Computed values

crystal	space group	method	remark	ΔHf [eV/atom]
ScLuAl2S6	P21/c	r2SCAN	-	-1.60
ZnSiSb₂	R3m	revPBE	doubtful: it includes the strain energy of another functional's geometry	0.07
Ca₂TiSnO₆	P4/mmm	SevenNet-l3i5+D3(BJ) (machine-learned potential)	-	-2.67
Pb2SSe	Pmm2	SevenNet-0 (machine-learned potential)	-	-0.55
Ruddlesden–Popper Ba₃Zr₂O₇	-	PBEsol	-	-3.31
SrV₂	P4₃32	r2SCAN	not the ground state; doubtful: it includes the strain energy of another functional's geometry	1.09
Cr₂IrB₂	Pnnm	PBE	-	-0.38
Ta₄V₃C₇	R3̄m	PBE	-	-0.54